Calculated properties

PbZrO3 [P4mm] / DFT-PBE (remark: doubtful: it includes the strain energy of another functional's geometry) / formation energy: -2.46 eV/atom
FePtNi2 [Pmm2] / LAK (remark: doubtful: it includes the strain energy of another functional's geometry) / formation energy: -0.21 eV/atom
Hg2SiGeN4 [P3m1], 1 + 1 superlattice / DFT-r2SCAN (remark: doubtful: it includes the strain energy of another functional's geometry) / formation energy: 0.43 eV/atom
BaSrZrSnO6 [Pmm2], 2 + 2 superlattice / MACE-MPA-0+D3(BJ) (machine-learned potential) / formation energy: -2.96 eV/atom
SnHfO4 [Cmmm] / DFT-PBE / formation energy: -2.59 eV/atom
InGaPSb [Pmm2] / revPBE+D3(BJ) (remark: doubtful: it includes the strain energy of another functional's geometry) / formation energy: -0.06 eV/atom
MoWRe6 [P-6m2], 1 + 1 superlattice / DFT-PBEsol / formation energy: 0.13 eV/atom
CsMgBr3 [P6_3/mmc] / PET-MAD-S 1.6+D3(BJ) (machine-learned potential) / formation energy: -2.10 eV/atom
InAlO3 [Cm] / revPBE / formation energy: -1.97 eV/atom
BiScO3 [R3c] / SevenNet-0 (machine-learned potential) / formation energy: -2.42 eV/atom
Ti5Nb [Cm] / DFT-PBEsol (remark: doubtful: it includes the strain energy of another functional's geometry) / formation energy: 0.06 eV/atom
Co2Pt2CuNi [Pmm2], 1 + 1 superlattice / DFT-PBEsol / formation energy: -0.05 eV/atom
CoRhNi2Cu2 [P3m1], 2 + 2 superlattice / PET-OMat-S (machine-learned potential) / formation energy: 0.08 eV/atom
GdYO3 [P3m1] / SevenNet-l3i5 (machine-learned potential) / formation energy: -3.46 eV/atom
HfZrSO [P3m1], 1 + 1 superlattice / DFT-PBE / formation energy: -1.85 eV/atom
Al2PBr [Pmn2_1] / DFT-PBEsol / formation energy: -0.31 eV/atom
SnSe2, free-standing 2D crystal / DFT (LDA) / formation energy: -0.27 eV/atom
BaSrNbTiO6 [P4mm], 1 + 1 superlattice / SevenNet-0 (machine-learned potential) / formation energy: -2.98 eV/atom
Th2P2SeS [P2_1/m], 2 + 2 superlattice / DFT-r2SCAN / formation energy: -1.71 eV/atom
Al2Ga2PAs2Sb [Cm], 2 + 2 superlattice / DFT-PBE / formation energy: -0.33 eV/atom
VWGe2Si2 [Cmmm] / DFT-PBE / formation energy: -0.19 eV/atom
MnP-type PdGe / r²SCAN+rVV10 (remark: doubtful: it includes the strain energy of another functional's geometry) / formation energy: -0.43 eV/atom
PtPdTe2Se2 [P2], 2 + 2 superlattice / AM05 / formation energy: -0.26 eV/atom
ZrSnSi4C2Ge4 [Pmm2], 2 + 2 superlattice / DFT-PBE / formation energy: 0.28 eV/atom